Computed values

When Zn$_3$Mg$_2$S$_4$Se (space group No. 160) is calculated with HSE06, the calculated density is 3.460 g cm⁻³, the average nearest-neighbour interatomic distance is 2.378 Å, the cell length a is 3.942 Å, the unit-cell edge length c is 48.36 Å and the ⟨d⟩ from the Zn site to its 4 NNs is 2.395 Å.
We ran PBEsol+SOC on PbCsCO$_3$F (space group No. 187) (+1% biaxial strain in the (0001) plane) and found that its softest optical mode frequency at q = 0 (negative if unstable) is -64.82 1/cm.
We ran HSE06 on strontium sulfate (space group No. 141) and found that its calculated E$_g$ (direct) is 7.674 eV.
We ran r2SCAN on CuZnAlSe3 (space group Cm) and found that its electron band mass is 0.14 m₀.
When Zr2AgZn (space group P4/mmm) is calculated with r2SCAN, the cell length a is 3.112 Å, the unit-cell edge length c is 7.877 Å, the calculated density is 7.742 g cm⁻³ and the average nearest-neighbour interatomic distance is 2.919 Å.
When Ag$_4$TiMg (space group No. 65) is calculated with LDA, the mean density of states in a window of roughly ±0.4 eV centred on E$_F$ is 0.511 states/eV per atom.
When BTe (space group No. 166) is calculated with rev-vdW-DF2, the softest optical mode frequency at q = 0 (negative if unstable) is 91.89 1/cm, the average lattice thermal conductivity at 300 K is 44.80 W/(m·K), the κ$_{lat}$ ⊥ c at 300 K is 65.72 W/(m·K), the κ$_L$ along the c axis at 300 K is 2.970 W/(m·K) and the average κ$_L$ at 300 K (isotopically pure) is 70.87 W/(m·K).
When LaTiNO2 (space group I212121) is calculated with r2SCAN+D3(BJ), the calculated bandgap is 1.6 eV.